Simulation summary

carbon (C) (Fd$\bar{3}$m), complex formed by a substitutional S atom and a substitutional S atom, charge -1, spin 1/2, about Cs symmetry, nucleus: C with 4 C at 1.54 to 1.56 Å, 3.97 Å from the atom with the most spin | DD-PBE0 on HSE06 geometries | ¹³C isotropic hyperfine parameter a$_{iso}$: 21.3 MHz | dipolar ¹³C hyperfine coupling constant T (A∥ = a$_{iso}$ + 2T): 1.82 MHz | Voronoi atomic spin population ρ: 0.015 electrons
4H-carborundum (P6$_{3}$mc), complex formed by B incorporated on the Si sublattice and F in an interstitial position, 4H polytype, charge -1, spin 1/2, on the quasi-cubic site of Si, about C1 symmetry, nucleus: C with 3 Si at 1.80 to 1.83 Å and 1 F at 1.90 Å, with the most spin | PBEsol on HSE06 geometries (remark: this charge is never the stable one) | ¹³C isotropic hyperfine parameter a$_{iso}$: 57.7 MHz | dipolar ¹³C hyperfine coupling constant T (A∥ = a$_{iso}$ + 2T): 50.1 MHz | Voronoi atomic spin population ρ: 0.525 electrons